Computed values

| Compound | System | Theory | Remark | ΔE‡ (from the adsorbed state) [eV] | ΔETS (vs. separated reactants) [eV] |
|---|---|---|---|---|---|
| chlorinated monoclinic HfO2(-111), with 2.3 terminal Cl and 6.9 bridging Cl per nm² | reaction Cl* + aniline → NHPh* + HCl, 1.31 nm² cell | rev-vdW-DF2//r²SCAN+rVV10 | r2SCAN+rVV10 missed its lab check on barriers; a lower path may exist; includes the strain of a crowded layer; the saddle may be that of another motion | 1.50 | 0.91 |